{"formula": "a-SiO₂ (4.1 OH/nm²)", "case": "band of the Si-Cl stretch of Cl bonded to Si (mixed with the skeletal bend at Si bonded to two C, Cl and O; one mode per cell) at the reacting site after the step O-H* + SiMe3Cl → O-SiMe2Cl* + CH4, cell area 1.5 nm²", "xc": "r2SCAN+rVV10", "remark": "not checked against measurements; one small patch, and a learned potential made the glass; the product may have lower forms; less sure, as it couples to atoms that were held", "IR intensity per cell with the field normal to the surface [km/mol]": 2.7}
{"formula": "H–Si(100)(2×1) with one Si–H bond per dimer atom", "case": "band of the antisymmetric N-C stretch of CH3 bonded to N (mixed with the rock of CH3 bonded to N; 2 modes per cell) at the reacting site after the step Si-H* + HfCp(NMe2)3 → Si-Hf(C5H5)(NMe2)2* + HNMe2, cell area 1.2 nm²", "xc": "GGA-PBEsol", "remark": "not checked against measurements; the product may have lower forms", "IR intensity per cell with the field normal to the surface [km/mol]": 8.4}
{"formula": "β-Si3N4(0001) with 6.0 F and 6.0 NH per nm²", "case": "band of the Si-F stretch of F bonded to Si (mixed with the motion of the slab's own bonds; 9 modes per cell), cell area 1.5 nm²", "xc": "rev-vdW-DF2", "remark": "not checked against measurements", "IR intensity per cell with the field normal to the surface [km/mol]": 270}